* trigonal BaSi2 (space group No. 164), neutral Ba self-interstitial, 54-atom simulation cell: r²SCAN D(E) averaged from about 0.4 eV below to about 0.4 eV above EF 0.347 states/eV per atom
* SnPtSSe3 (space group No. 156), P dopant on a Se site (site 1 of 3), 1/12 substitution: DFT-LDA D(E) averaged from about 0.4 eV below to about 0.4 eV above EF 0.235 states/eV per atom
* cobalt nickel silicide CoNiSi4 (space group No. 166), neutral Ni self-interstitial, 24-atom simulation cell: GGA-PBE D(E) averaged from about 0.4 eV below to about 0.4 eV above EF 0.207 states/eV per atom
* sodium silver scandium telluride NaAgSc2Te4 (space group No. 123): DFT-LDA D(E) averaged from about 0.4 eV below to about 0.4 eV above EF 0.325 states/eV per atom
* MgYAg (space group P31m): vdW-DF2 D(E) averaged from about 0.4 eV below to about 0.4 eV above EF 0.883 states/eV per atom
* Lu2IrAgBi2 intermetallic (space group No. 160), neutral Bi vacancy (4-fold site), 24-atom simulation cell: rev-vdW-DF2 D(E) averaged from about 0.4 eV below to about 0.4 eV above EF 0.287 states/eV per atom
* manganese sulfide MnS (space group No. 225): DFT-LDA D(E) averaged from about 0.4 eV below to about 0.4 eV above EF 0.830 states/eV per atom, spin polarization ratio near the Fermi energy -30.77 %, maximum site-projected spin moment 3.024 μB; vs measured: MnS (α, Fm-3m): ordered moment 5 μB (for Mn, 4.2 K)
* sodium copper titanium sulfide Na2CuTiS4 (space group No. 187), Cl dopant on a S site (next to 3 Ti), doped with 25% chlorine: PBE+U D(E) averaged from about 0.4 eV below to about 0.4 eV above EF 0.360 states/eV per atom
* titanium tantalum aluminum carbide TiTa7Al2C6 (space group No. 156), N dopant on a C site (site 2 of 6), doped with 5.56% nitrogen: r²SCAN D(E) averaged from about 0.4 eV below to about 0.4 eV above EF 0.287 states/eV per atom
* TaWS3Se (space group No. 156), neutral S-on-Se antisite, 24-atom simulation cell: PBE+D3(BJ) D(E) averaged from about 0.4 eV below to about 0.4 eV above EF 0.348 states/eV per atom
* ordered TaSe1.5S0.5 (space group No. 156): r²SCAN D(E) averaged from about 0.4 eV below to about 0.4 eV above EF 0.451 states/eV per atom
* CuAl3 intermetallic (space group No. 123), neutral Al-on-Cu antisite, 32-atom simulation cell: DFT-LDA (remark: doubtful) D(E) averaged from about 0.4 eV below to about 0.4 eV above EF 0.348 states/eV per atom
* HfVMo2 intermetallic (space group No. 10), Ta dopant on a vanadium site, doped with 25% tantalum: DFT-LDA D(E) averaged from about 0.4 eV below to about 0.4 eV above EF 1.004 states/eV per atom
* lacunar spinel GaTa4Se8, neutral Ga-on-Se antisite (3-fold site), 26-atom simulation cell: GGA-PBE D(E) averaged from about 0.4 eV below to about 0.4 eV above EF 0.383 states/eV per atom
* Ag3Sb (space group Pmm2), Zn substituting for Ag (site 3 of 3), 16.7% Zn: GGA-PBEsol D(E) averaged from about 0.4 eV below to about 0.4 eV above EF 0.316 states/eV per atom
* ordered Ta0.5Nb0.5N (space group No. 187), neutral Nb vacancy, 36-atom simulation cell: GGA-PBEsol D(E) averaged from about 0.4 eV below to about 0.4 eV above EF 0.224 states/eV per atom
* fcc Ir: GGA-PBE D(E) averaged from about 0.4 eV below to about 0.4 eV above EF 0.848 states/eV per atom
* copper titanium sulfide CuTi2S4 (space group No. 141), Ga dopant on a Cu site, 1/4 substitution: GGA-PBE (remark: doubtful) D(E) averaged from about 0.4 eV below to about 0.4 eV above EF 0.578 states/eV per atom
* cobalt nickel silicide CoNi2Si6 (space group No. 164), In dopant on a Si site (next to 4 Ni), doped with 16.7% indium: GGA-PBEsol D(E) averaged from about 0.4 eV below to about 0.4 eV above EF 0.250 states/eV per atom
* WSiC2 (space group No. 186), Ga dopant on a Si site, 1/8 substitution: GGA-PBE D(E) averaged from about 0.4 eV below to about 0.4 eV above EF 0.359 states/eV per atom
* TeS3 (space group Im-3m): optB88-vdW (remark: doubtful) D(E) averaged from about 0.4 eV below to about 0.4 eV above EF 0.526 states/eV per atom, mixing energy relative to Te and S in the Pm-3m structure -24.85 meV per atom
* ordered Hf0.75Zr0.25N (space group No. 47), C dopant on a N site (site 1 of 3), doped with 25% carbon: rSCAN D(E) averaged from about 0.4 eV below to about 0.4 eV above EF 0.269 states/eV per atom
* LiYGa4 intermetallic (space group No. 187), Hf dopant on an Y site, doped with 25% hafnium: r²SCAN (remark: doubtful) D(E) averaged from about 0.4 eV below to about 0.4 eV above EF 0.208 states/eV per atom
* B2 CoFe (space group Pm-3m): LAK (remark: doubtful) D(E) averaged from about 0.4 eV below to about 0.4 eV above EF 0.298 states/eV per atom, spin polarization ratio near the Fermi energy -16.26 %